Formula  Space group  System  Functional  Result
B4 Fe4 La1  P4_2/n, no. 86  -  GGA-PBE  volume per atom 11 Å³ per atom
Mn1 Na1 Ni1 O4  P2_1/m, no. 11  -  r²SCAN  calculated density 4.27 g/cm3; energy above the lowest-energy combination of other phases -12 meV atom⁻¹; atomisation energy per atom 4.63 eV per atom
LiMn2NSe  P4/mmm  -  r²SCAN  E_form -0.8 eV per atom
Li1 O4 Rh1 Ti1  Imma, no. 74  start: r²SCAN  GW (G0W0@r²SCAN)  theoretical bandgap 2.6 eV